Calculated properties

PBEsol+DMFT gives a (1 0 0)-oriented Cu₄Ni₃ surface (No. 12) (5.4 Å film) a largest lasting moment of a d shell in the paramagnet of 0.701 μB, a largest instantaneous moment of a d shell of 1.014 μB and a mass enhancement of the quasiparticles of 4.383.
PBEsol+DMFT gives a Pt substitutional on Mn in Heusler Co₂MnSn (1 in 8) a largest lasting moment of a d shell in the paramagnet of 3.551 μB and a largest instantaneous moment of a d shell of 3.703 μB.
PBEsol+DMFT gives a Hf substitutional on Zr (site 1 of 2) in N₄TiZr₃ (No. 139) (16.7% Hf) a largest lasting moment of a d shell in the paramagnet of 0.155 μB and a largest instantaneous moment of a d shell of 1.455 μB.
PBEsol+DMFT gives Pt₂SSe₇V₂ (No. 6) a largest lasting moment of a d shell in the paramagnet of 1.008 μB and a largest instantaneous moment of a d shell of 1.984 μB.
PBEsol+DMFT gives an Au substitutional on Co (site 1 of 6) in Co₁₁Cu₃ (No. 187) (9.09% Au) a largest lasting moment of a d shell in the paramagnet of 1.084 μB and a largest instantaneous moment of a d shell of 1.692 μB.
PBEsol+DMFT gives a (001) film of HfCrP (about 8 Å thick, with Fe for the outermost Hf) a largest lasting moment of a d shell in the paramagnet of 2.546 μB and a largest instantaneous moment of a d shell of 3.116 μB.
PBEsol+DMFT gives Br substituting for S (next to 1 Cu and 3 Ti) in Cu2CoTi3S8 (R-3m) (1 in 16) a largest lasting moment of a d shell in the paramagnet of 1.698 μB and a largest instantaneous moment of a d shell of 1.910 μB.
PBEsol+DMFT gives PdTeI2 (P21/m) a largest lasting moment of a d shell in the paramagnet of 0.014 μB, a largest instantaneous moment of a d shell of 0.713 μB and a mass enhancement of the quasiparticles of 1.011.
PBEsol+DMFT predicts that a (110)-oriented film of MnRhTe (about 11 Å thick (on the ordered crystal's own axes), with Fe for the outermost Mn) has a largest lasting moment of a d shell in the paramagnet of 3.994 μB and a largest instantaneous moment of a d shell of 4.082 μB.
PBEsol+DMFT predicts that a (100)-oriented film of NbRh₅ (about 8 Å thick) has a largest lasting moment of a d shell in the paramagnet of 0.225 μB, a largest instantaneous moment of a d shell of 1.714 μB and a mass enhancement of the quasiparticles of 1.240.
PBEsol+DMFT gives tetragonal IrV a largest lasting moment of a d shell in the paramagnet of 0.302 μB and a largest instantaneous moment of a d shell of 1.865 μB.
PBEsol+DMFT gives Al₈IrRh₂ (No. 1) a largest lasting moment of a d shell in the paramagnet of 0.037 μB and a largest instantaneous moment of a d shell of 1.106 μB.
PBEsol+DMFT predicts that a neutral Mn vacancy in Mn2N (P-31m) (27-atom cell) has a largest lasting moment of a d shell in the paramagnet of 2.338 μB and a largest instantaneous moment of a d shell of 2.921 μB.
PBEsol+DMFT predicts that a neutral Pd-on-Co antisite in CaCoPdGe2 (I-4m2) (25-atom cell) has a largest lasting moment of a d shell in the paramagnet of 0.491 μB and a largest instantaneous moment of a d shell of 1.477 μB.
PBEsol+DMFT predicts that a (1 0 1)-oriented Mo₄Si₃V surface (No. 140) (4.3 Å film) has a largest lasting moment of a d shell in the paramagnet of 0.178 μB, a largest instantaneous moment of a d shell of 1.847 μB and a mass enhancement of the quasiparticles of 1.139.
PBEsol+DMFT gives BeLa3CrS7 (P63) (remark: not the ground state) a largest lasting moment of a d shell in the paramagnet of 3.044 μB and a largest instantaneous moment of a d shell of 3.269 μB.
PBEsol+DMFT predicts that a (1 1 0)-oriented CoHfScZn surface (No. 99) (4.5 Å film) has a largest lasting moment of a d shell in the paramagnet of 0.125 μB, a largest instantaneous moment of a d shell of 1.448 μB and a mass enhancement of the quasiparticles of 1.091.
PBEsol+DMFT predicts that a Cd substitutional on Fe (site 2 of 2) in 6H-BaFeO₃ (1 in 6) has a largest lasting moment of a d shell in the paramagnet of 4.479 μB and a largest instantaneous moment of a d shell of 4.533 μB.
PBEsol+DMFT predicts that Zn substituting for Mn in SrMn2F6 (C2/m) (1 in 8) (remark: not the ground state) has a largest lasting moment of a d shell in the paramagnet of 4.919 μB and a largest instantaneous moment of a d shell of 4.927 μB.
PBEsol+DMFT gives a Ni substitutional on Ir in Cr₅Ir (No. 123) (1 in 4) a largest lasting moment of a d shell in the paramagnet of 1.081 μB and a largest instantaneous moment of a d shell of 2.353 μB.
PBEsol+DMFT gives AlCNb₂ MAX phase a largest lasting moment of a d shell in the paramagnet of 0.068 μB and a largest instantaneous moment of a d shell of 1.696 μB.
PBEsol+DMFT gives Ca2CoC2N2 (Ibam) a largest lasting moment of a d shell in the paramagnet of 0.137 μB and a largest instantaneous moment of a d shell of 1.312 μB.
PBEsol+DMFT predicts that AgCuO₂ (No. 194) has a largest lasting moment of a d shell in the paramagnet of 0.592 μB and a largest instantaneous moment of a d shell of 1.009 μB.
PBEsol+DMFT predicts that CoRh₂Ru₂ (No. 71) has a largest lasting moment of a d shell in the paramagnet of 0.509 μB, a largest instantaneous moment of a d shell of 1.597 μB and a mass enhancement of the quasiparticles of 1.450.